Calculated properties

## InAl2P3 [I-4m2]
MACE-MPA-0 (machine-learned potential) results
lowest optical-branch frequency at the BZ center (negative for an imaginary mode): 90.74 cm-1

## Ga₃AlMg₂O₈ [R3̄m]
PBEsol results
lowest optical-branch frequency at the BZ center (negative for an imaginary mode): 133.1 cm-1
mean clamped-ion dielectric constant: 3.585
polarization-averaged long-wavelength refractive index: 1.893
birefringence n_∥ − n_⊥ relative to the optic axis: -0.029

## Ge7S5SeTe [R3m]
r2SCAN results
remark: doubtful: it relaxed to a cell whose proportions differ from the given one's by over 8%
lowest optical-branch frequency at the BZ center (negative for an imaginary mode): 29.45 cm-1

## Al₂Fe₃Si [P4/mmm]
SevenNet-0 (machine-learned potential) results
lowest optical-branch frequency at the BZ center (negative for an imaginary mode): 100.8 cm-1